DFT results

## Ti2ReS3Se3 (Cm)
HSEsol results
D(E) averaged from about 0.2 eV below to about 0.2 eV above EF: 0.108 states/eV per atom

## LaRuPbSi (lanthanum ruthenium lead silicide) (P2₁/m, monoclinic), [010] axis strained uniaxially by +2%
r²SCAN results
D(E) averaged from about 0.2 eV below to about 0.2 eV above EF: 0.370 states/eV per atom
strain energy per atom: 3.303 meV/atom
applied uniaxial stress (σ > 0 for tension): 2.434 GPa

## Ir₂Ag₃ intermetallic (R3̄m, rhombohedral)
PBEsol results
D(E) averaged from about 0.2 eV below to about 0.2 eV above EF: 0.941 states/eV per atom

## Co5SnAs2 (Immm)
r2SCAN+rVV10 results
D(E) averaged from about 0.2 eV below to about 0.2 eV above EF: 0.575 states/eV per atom
spin polarisation in the vicinity of the Fermi level: -8.37 %
highest spin magnetic moment among all atomic sites: 1.399 μ_B

## TaMnNi₅Rh intermetallic (Pmmm, orthorhombic), uniaxial ε_[010] = +1.6%, ε⊥ = 0
vdW-DF-C09 results
D(E) averaged from about 0.2 eV below to about 0.2 eV above EF: 0.821 states/eV per atom
spin polarisation in the vicinity of the Fermi level: 2.57 %
highest spin magnetic moment among all atomic sites: 3.329 μ_B

## YCuC (yttrium copper carbide) (P4₂/mmc, tetragonal)
PBEsol results
D(E) averaged from about 0.2 eV below to about 0.2 eV above EF: 0.311 states/eV per atom
G_Hill: 56.09 GPa
VRH-averaged elastic modulus E: 146.7 GPa
elastic stiffness coefficient c11: 285.5 GPa
elastic stiffness coefficient c12: 77.36 GPa
elastic stiffness coefficient c13: 61.55 GPa

## VCo intermetallic (P4/nmm, tetragonal)
HSE06 results
remark: doubtful
D(E) averaged from about 0.2 eV below to about 0.2 eV above EF: 0.461 states/eV per atom
spin polarisation in the vicinity of the Fermi level: -20.68 %
highest spin magnetic moment among all atomic sites: 1.862 μ_B

## Mg2Co2Si3 (C2/m)
mBEEF results
D(E) averaged from about 0.2 eV below to about 0.2 eV above EF: 0.294 states/eV per atom

## YNbGe (yttrium niobium germanide) (I4/mmm, tetragonal)
LDA+SOC results
D(E) averaged from about 0.2 eV below to about 0.2 eV above EF: 1.137 states/eV per atom

## NiFe3O6 (Cmmm), -4.5% uniaxial strain along [001]
MS0 results
D(E) averaged from about 0.2 eV below to about 0.2 eV above EF: 0.188 states/eV per atom
spin polarisation in the vicinity of the Fermi level: -30.50 %
highest spin magnetic moment among all atomic sites: 3.992 μ_B

## MgMn₂B₂ (magnesium manganese boride) (I4/mmm, tetragonal)
LDA results
D(E) averaged from about 0.2 eV below to about 0.2 eV above EF: 0.683 states/eV per atom
spin polarisation in the vicinity of the Fermi level: 40.12 %
highest spin magnetic moment among all atomic sites: 0.405 μ_B

## VS (I41md), on the lattice of NbS
vdW-DF3-opt2 results
D(E) averaged from about 0.2 eV below to about 0.2 eV above EF: 1.142 states/eV per atom
average electron speed at the Fermi level: 2.138 10⁵ m/s

## Ti₃Ga intermetallic (Cmcm, orthorhombic), in the Ti₃Pb lattice
PBEsol results
remark: doubtful: the average over energy may be far from the value at the Fermi level itself, and can even change the other way
D(E) averaged from about 0.2 eV below to about 0.2 eV above EF: 1.081 states/eV per atom

## Co₂AlSi₂ (cobalt aluminum silicide) (P3̄m1, trigonal)
HSE06 results
D(E) averaged from about 0.2 eV below to about 0.2 eV above EF: 0.209 states/eV per atom

## HfFeRhTl (F-43m)
r²SCAN results
D(E) averaged from about 0.2 eV below to about 0.2 eV above EF: 0.291 states/eV per atom
average electron speed at the Fermi level: 2.409 10⁵ m/s
G_Hill: 85.70 GPa
VRH-averaged elastic modulus E: 222.5 GPa
elastic stiffness coefficient c11: 273.3 GPa
elastic stiffness coefficient c12: 139.4 GPa

## FeCo₅Cd₂ intermetallic (I4/mmm, tetragonal)
LDA results
D(E) averaged from about 0.2 eV below to about 0.2 eV above EF: 0.979 states/eV per atom
spin polarisation in the vicinity of the Fermi level: -56.24 %
highest spin magnetic moment among all atomic sites: 2.446 μ_B